Calculated properties

## beta-H3Fe2O3Cl, Cr dopant on a Fe site (CrFe) (4-fold site), sublattice concentration 1/8
r2SCAN results
lattice constant a: 6.961 Å
length of lattice vector c: 14.36 Å
avg. dopant–NN distance (4 neighbors): 2.036 Å
per-atom volume change ΔV/V0: 1.067 %